DFT results

When Cs2ZnCl2Br2 in I4/mmm, #139 is calculated with DFT-PBEsol, the atomic volume is 32 Å^3/atom.